We ran rev-vdW-DF2 on Ta(CH₃O)₂(NH₃) adsorbed on (101̄1)-oriented ε-TaN terminated by nitrogen atoms and found that its shortest bond from adsorbate Ta to surface N is 1.99 Å, its shortest bond from adsorbate Ta to surface Ta is 2.86 Å, its shortest bond from adsorbate O to surface Ta is 2.10 Å, its longest Ta-O bond length within the adsorbate is 2.15 Å, its longest C-O bond length within the adsorbate is 1.43 Å and its Ta-N bond length within the adsorbate is 2.34 Å.